{"compound": "Sm2Sn2O7", "space_group": "Fd-3m", "system": "temperature: 300", "method": "Boltzmann equation in r²SCAN", "orientationally averaged κ_lat at 300 K from r2SCAN [W m⁻¹ K⁻¹]": 5.08, "lowest directional κ_L at 300 K (r2SCAN, phonon BTE) [W m⁻¹ K⁻¹]": 5.08, "κ_L anisotropy (max/min) at 300 K from the r²SCAN phonon BTE": 1.00, "mean fractional phonon linewidth ⟨Γ/ω⟩ at T = 300 K from r²SCAN [%]": 3.0, "off-diagonal share of the lattice thermal conductivity at 300 K from r2SCAN Boltzmann transport [%]": 8.66}
{"compound": "ordered Mg0.5Cd0.5Se", "space_group": "Pna21", "system": "temperature: 300", "method": "Boltzmann equation in r²SCAN", "orientationally averaged κ_lat at 300 K from r2SCAN [W m⁻¹ K⁻¹]": 4.8, "lowest directional κ_L at 300 K (r2SCAN, phonon BTE) [W m⁻¹ K⁻¹]": 4.41, "κ_L anisotropy (max/min) at 300 K from the r²SCAN phonon BTE": 1.21, "mean relative phonon linewidth at 300 K (BTE, r2SCAN) [%]": 1.10, "off-diagonal share of the lattice thermal conductivity at 300 K from r2SCAN Boltzmann transport [%]": 2.00}
{"compound": "scandium tellurate", "space_group": "P42/mnm", "system": "temperature: 300", "method": "Boltzmann equation in r²SCAN", "orientationally averaged κ_lat at 300 K from r2SCAN [W m⁻¹ K⁻¹]": 18.31, "lowest directional κ_L at 300 K (r2SCAN, phonon BTE) [W m⁻¹ K⁻¹]": 18.11, "κ_L anisotropy (max/min) at 300 K from the r²SCAN phonon BTE": 1.03, "mean relative phonon linewidth at 300 K (BTE, r2SCAN) [%]": 1.17, "off-diagonal share of the lattice thermal conductivity at 300 K from r2SCAN Boltzmann transport [%]": 2.32}
{"compound": "ZnAlON", "space_group": "Pca21", "system": "temperature: 300", "method": "Boltzmann equation in r²SCAN", "orientationally averaged κ_lat at 300 K from r2SCAN [W m⁻¹ K⁻¹]": 27.8, "lowest directional κ_L at 300 K (r2SCAN, phonon BTE) [W m⁻¹ K⁻¹]": 23.84, "κ_L anisotropy (max/min) at 300 K from the r²SCAN phonon BTE": 1.33, "mean relative phonon linewidth at 300 K (BTE, r2SCAN) [%]": 0.82, "off-diagonal share of the lattice thermal conductivity at 300 K from r2SCAN Boltzmann transport [%]": 0.80}